Computed values

1. ScCrH2 in Pmmm, -1% strain applied along the [001] axis: PBEsol net magnetic moment μ 0.53 μ_B/atom
2. WTiS2Se2 in P-6m2: PBE+D3(BJ) mean atomic volume 19.1 A^3/atom
3. Ti4VCrC4 in C2/m, (001)-plane biaxial strain: -3.6%, cell clamped out of plane: r²SCAN DOS near EF (about ±0.2 eV) 0.443 states/eV per atom
4. MnFeNi2 in Pmmm, strained +2.25% in shear between [001] and [010]: PBEsol net magnetic moment μ 0.00 μ_B/atom
5. Li2TaNbO6 in R-3, -2.4% uniaxial strain along [0001]: PBEsol (remark: without LO-TO splitting) highest Γ-point phonon frequency 901 1/cm
6. Cs2LiInCl6 in Fm-3m: vdW-DF-C09 calculated VBM–CBM gap 2.59 eV
7. Sb3Te4 in P63/m: rSCAN (remark: doubtful: it includes the strain energy of another functional's geometry) E_form 0.06 eV atom⁻¹
8. GeSiCSn in Pmn21, -2% strain applied along the [001] axis: PBEsol length of lattice vector a 3.751 angstrom, lattice parameter b 7.448 angstrom, c 5.166 angstrom, density 5.326 g/cm^3, mean nearest-neighbour (NN) spacing 2.074 angstrom, min. C–1NN distance 1.876 angstrom